Calculated properties

GGA-PBEsol predicts that tetragonal CeNi₂Si₂ (cerium nickel silicide) (I4/mmm, tetragonal) has a log10 of the Kondo temperature in K of 3.6, a share of the time for which Ce's 4f shell is empty, in the Kondo model of 43 % and a mean strength of the 4f shell's mixing over the 3 eV below the Fermi level of 148 meV.
r²SCAN predicts that NaMn4P3 (I4mm) has a density of 3.48 g/cm³, an energy above competing phases of 53 meV/atom and a cohesive energy of 3.58 eV/atom.